First-principles data

Calculations on Ag3AuSeS in I213 with r2SCAN yield a calculated band-gap energy of 0.5 eV.

With HSE06, we obtain for Tl3SbS3 in R3m a calculated band-gap energy of 1.9 eV. When it is measured, the band gap is 1.48 eV (direct).

With HSE06, we obtain for Ru5Ti2GeB2 in P4/mbm a calculated band-gap energy of 0.0 eV.

With r2SCAN, we obtain for Gd2Fe12P7 (gadolinium iron phosphide) in Pm a calculated band-gap energy of 0.0 eV.